NiFe in C2/m (+1.6% uniaxial strain along [001], other dimensions held) was studied in DFT (PBE), where its total magnetic moment per atom equals 1.6 μ_B/atom. Measurements on unstrained Fe0.5Ni0.5 (alloy, Fm-3m) find a saturation moment per atom of 1.56 μB (single crystal, 300 K, disordered, volume magnetization).
the cadmium indium iron oxide Cd₂InFeO₅ in P6₃/mmc was studied in DFT (r2SCAN), where its maximum site-projected spin moment equals 4.130 μ_B.
the tantalum vanadium tungsten nitride TaVWN₃ in Amm2 (under an applied pressure of 3 GPa) was studied in DFT (r2SCAN), where its atomic volume equals 10 Å^3/atom.
h-BN in P63/mmc (+2% uniaxial strain along [1-100], other dimensions held) was studied in vdW-DF-cx, where its electron effective mass m* equals 0.46 mₑ.